Calculated properties

Within r²SCAN, Y2Ir12Si7 (P-3) is found to have a states at the Fermi level of 0.23 per eV per atom.
hexagonal Pr2Co2I (P6_3/mmc) was studied in r²SCAN+rVV10, where its states at the Fermi level equals 0.55 per eV per atom.
orthorhombic Y6Ir5Ag (Immm) was studied in r²SCAN, where its states at the Fermi level equals 0.42 per eV per atom.
Within r²SCAN, Y5Ga2Ge (I4/mcm) is found to have a states at the Fermi level of 0.80 per eV per atom.